DFT results

[MACE-MPA-0+D3(BJ) (machine-learned potential)] Au2 Ca1 Ge1 S2 Se2 (space group C2), -2.4% biaxial strain in the (100) plane: volume = 23.9 A^3/atom
[GGA-PBEsol] Ba3SrO4 (space group Cmmm): calculated smallest valence-to-conduction band gap at the same k-point = 1.906 eV